DFT results

[DFT-LDA] ordered W0.5Mo0.5S1.5Se0.5 [P3m1]: hole effective mass mh* harmonically averaged over directions = 0.815 m₀
[DFT (PBEsol)] lead metatantalate [R3]: hole effective mass mh* harmonically averaged over directions = 2.385 m₀
[DFT (PBEsol)] ordered Li3OCl0.5Br0.5 [P4/mmm], -2% isotropic strain within the (001) plane: hole effective mass mh* harmonically averaged over directions = 1.099 m₀, strain energy per atom = 3.354 meV/atom, mean biaxial stress (tension positive) = -2.357 GPa
[rev-vdW-DF2] ordered InSe0.75S0.25 [P3m1] (remark: doubtful: the gap is so narrow that the bands may be inverted): hole effective mass mh* harmonically averaged over directions = 0.092 m₀
[DFT (PBE)] Cd1 In2 Se2 Te2 [C2], +3% [100] uniaxial strain, lateral dimensions fixed: hole effective mass mh* harmonically averaged over directions = 0.232 m₀, strain energy per atom = 4.183 meV/atom, uniaxial stress (+ tensile, − compressive) = 1.442 GPa
[DFT (PBEsol)] Ag2 Cl6 Li1 Sc1 [Fm-3m]: hole effective mass mh* harmonically averaged over directions = 1.370 m₀
[optB86b-vdW] Hf1 O6 Si1 Zn2 [R3]: hole effective mass mh* harmonically averaged over directions = 3.056 m₀
[r2SCAN+D3(BJ)] Be1 Br1 Cl1 [Ima2], +2% [001] uniaxial strain, lateral dimensions fixed (remark: doubtful): hole effective mass mh* harmonically averaged over directions = 3.294 m₀
[DFT (PBEsol)] Mg2 O4 Sn1 Zn1 [I4mm] (remark: doubtful): hole effective mass mh* harmonically averaged over directions = 1.494 m₀
[DFT (PBEsol)] rubidium aluminate [Fd-3m], -1.6% isotropic strain within the (111) plane (remark: doubtful): hole effective mass mh* harmonically averaged over directions = 1.633 m₀
[DFT (PBEsol)] ZrTi3O8 [C222], +3% uniaxial strain along [001], other dimensions held (remark: doubtful): hole effective mass mh* harmonically averaged over directions = 2.502 m₀
[r2SCAN meta-GGA] ordered CdSi0.75Ge0.25N2 [P1], fixed Zn4Si3GeN8 cell: hole effective mass mh* harmonically averaged over directions = 1.023 m₀
[DFT (PBE)] La1 Li1 Mo2 O8 [I-4], pressurized to 4 GPa (remark: doubtful): hole effective mass mh* harmonically averaged over directions = 2.086 m₀
[DFT (PBEsol)] ordered Sn0.75Si0.25O2 [R-3], +2.4% biaxial strain parallel to (0001), zero out-of-plane strain: hole effective mass mh* harmonically averaged over directions = 2.178 m₀, strain energy per atom = 19.12 meV/atom, mean biaxial stress (tension positive) = 12.37 GPa
[r2SCAN meta-GGA] Al1 In1 N3 Sc1 [P3m1]: hole effective mass mh* harmonically averaged over directions = 0.867 m₀
[DFT (PBE)] ordered Ga0.5Al0.5P [R3m], +3% isotropic strain within the (11-20) plane: hole effective mass mh* harmonically averaged over directions = 0.261 m₀, strain energy per atom = 19.25 meV/atom, mean biaxial stress (tension positive) = 4.815 GPa
[SCAN] ordered Hf0.5Zr0.5O2 [Pc], +0.8% isotropic strain within the (001) plane: hole effective mass mh* harmonically averaged over directions = 1.739 m₀
[PBE+D3(BJ)] In1 Te5 Tl1 [C2] (remark: doubtful: the gap is so narrow that the bands may be inverted): hole effective mass mh* harmonically averaged over directions = 0.204 m₀
[mBJ] ordered Cs0.5Rb0.5F [P4/mmm] (remark: doubtful): hole effective mass mh* harmonically averaged over directions = 2.086 m₀
[DFT (PBE)] In3BAl2N6 [Cm]: hole effective mass mh* harmonically averaged over directions = 0.326 m₀
[DFT (PBE)] ordered TlCl0.5I0.5 [P4/mmm]: hole effective mass mh* harmonically averaged over directions = 0.360 m₀, arithmetic mean of the Voigt and Reuss shear moduli = 6.44 GPa, Hill-averaged Young's modulus = 16.99 GPa, C11 = 24.22 GPa, C12 = 16.28 GPa
[rev-vdW-DF2] Bi1 O6 Pb2 Ta1 [Pmm2]: hole effective mass mh* harmonically averaged over directions = 1.406 m₀
[r2SCAN meta-GGA] cubic BTO [Pm-3m] (remark: doubtful): hole effective mass mh* harmonically averaged over directions = 1.121 m₀
[DFT (PBEsol)] ordered Mg1.5Zn1.5WN4 [Pm], +3% biaxial strain parallel to (001), zero out-of-plane strain: hole effective mass mh* harmonically averaged over directions = 1.325 m₀, strain energy per atom = 20.58 meV/atom, mean biaxial stress (tension positive) = 8.467 GPa
[PBEsol+D3] alpha-cristobalite-like carbon dioxide, -3.6% isotropic strain within the (001) plane: hole effective mass mh* harmonically averaged over directions = 1.386 m₀
[DFT (PBE)] ordered Sn0.5Si0.5O2 [C222_1]: hole effective mass mh* harmonically averaged over directions = 4.045 m₀
[WC] C1 O8 Si2 Sn1 [Imm2] (remark: doubtful): hole effective mass mh* harmonically averaged over directions = 1.755 m₀
[DFT (PBEsol)] ordered Ge0.125Si0.875C [Pm], fixed SnSi7C8 cell: hole effective mass mh* harmonically averaged over directions = 0.639 m₀
[DFT-LDA] O5 Si1 Zn3 [P4/nmm], +1% biaxial strain parallel to (001), zero out-of-plane strain (remark: doubtful): hole effective mass mh* harmonically averaged over directions = 1.442 m₀
[r2SCAN meta-GGA] brannerite-type zinc metavanadate: hole effective mass mh* harmonically averaged over directions = 1.258 m₀
[GLLB-SC] ordered Sn0.5Si4.5C [P3]: hole effective mass mh* harmonically averaged over directions = 0.344 m₀
[DFT (PBE)] ordered Ge0.2Si0.8 [R3m], -0.75% isotropic strain within the (0001) plane: hole effective mass mh* harmonically averaged over directions = 0.195 m₀